First-principles data

formula	symmetry	functional	result
SrV3Si2	Cmcm, No. 63	r²SCAN	D_calc 4.40 g/cc; energy relative to competing phases 341 meV per atom; atomisation energy per atom 4.40 eV per atom; electronic density of states at the Fermi level N(EF) 0.54 per eV per atom
CrNiC	C2/m, No. 12	r²SCAN	D_calc 7.20 g/cc; energy relative to competing phases 168 meV per atom; atomisation energy per atom 5.09 eV per atom; electronic density of states at the Fermi level N(EF) 0.43 per eV per atom
Nb2Fe	P-3m1, No. 164	r²SCAN	D_calc 8.48 g/cc; energy relative to competing phases 121 meV per atom; atomisation energy per atom 5.74 eV per atom; electronic density of states at the Fermi level N(EF) 0.95 per eV per atom
CdIn2SiAs4	I-42m, No. 121	r2SCAN+rVV10	D_calc 5.38 g/cc; energy relative to competing phases 4 meV per atom; atomisation energy per atom 3.23 eV per atom